Crystal & Symmetry & Theory & Result \\
\hline
Ti4Co4Si7 & #139 & DFT (r2SCAN) & elastic modulus c11 379 GPa; elastic modulus c12 128 GPa; elastic modulus c13 92.7 GPa; elastic modulus c33 405 GPa; elastic modulus c44 124 GPa; elastic modulus c66 133 GPa \\
Mg2CdO3 & #9 & DFT (r2SCAN) & elastic modulus c44 33.9 GPa; elastic modulus c55 31.5 GPa; elastic modulus c66 48.3 GPa; elastic modulus c15 24.1 GPa; elastic modulus c25 -19.7 GPa; elastic modulus c35 0.5 GPa \\
TiGeO4 & #14 & DFT (r2SCAN) & elastic modulus c46 -40.7 GPa \\
TiMnRu2 & #225 & DFT (r2SCAN) & elastic modulus c11 338 GPa; elastic modulus c12 150 GPa; elastic modulus c44 114 GPa \\
Sr2RhPdAl4 & #38 & DFT (r2SCAN) & elastic modulus c11 119 GPa; elastic modulus c12 52.1 GPa; elastic modulus c13 30.4 GPa; elastic modulus c22 143 GPa; elastic modulus c23 23.1 GPa; elastic modulus c33 76.9 GPa \\
Zr3Bi & #82 & DFT (r2SCAN) & elastic modulus c16 1.6 GPa \\
La4PtAsTe2 & P2/m & r2SCAN+rVV10 & elastic modulus c44 38.5 GPa; elastic modulus c55 33.2 GPa; elastic modulus c66 24.4 GPa; elastic modulus c15 -2.8 GPa; elastic modulus c25 11.0 GPa; elastic modulus c35 4.4 GPa \\
Bi2CuScS5 & Cmc21 & DFT (r2SCAN) & elastic modulus c11 113 GPa; elastic modulus c12 10.9 GPa; elastic modulus c13 22.1 GPa; elastic modulus c22 24.2 GPa; elastic modulus c23 13.1 GPa; elastic modulus c33 55.8 GPa \\
Ag4ZnGa5 & #12 & DFT (r2SCAN) & elastic modulus c44 37.9 GPa; elastic modulus c55 20.1 GPa; elastic modulus c66 33.5 GPa; elastic modulus c15 -1.4 GPa; elastic modulus c25 -1.3 GPa; elastic modulus c35 1.5 GPa \\
Ba3Pt2Au4 & C2/m & DFT (r2SCAN) & elastic modulus c44 17.5 GPa; elastic modulus c55 24.7 GPa; elastic modulus c66 17.7 GPa; elastic modulus c15 -10.7 GPa; elastic modulus c25 -23.0 GPa; elastic modulus c35 -11.6 GPa \\
ScMgRhGa & #216 & DFT (r2SCAN) & elastic modulus c11 131 GPa; elastic modulus c12 92.0 GPa; elastic modulus c44 63.9 GPa \\
Y3IrPd2Al3 & P-62m & DFT (r2SCAN) & elastic modulus c11 139 GPa; elastic modulus c12 79.3 GPa; elastic modulus c13 89.7 GPa; elastic modulus c33 165 GPa; elastic modulus c44 44.2 GPa \\